## tetragonal Mg₃O₈Ta₂ (I4₁/a), (211) face
DFT-r2SCAN results
surface energy γ: 1.14 J/m²

## beta-hafnium tetrafluoride
DFT-r2SCAN results
net magnetic moment μ: 0.00 μB/atom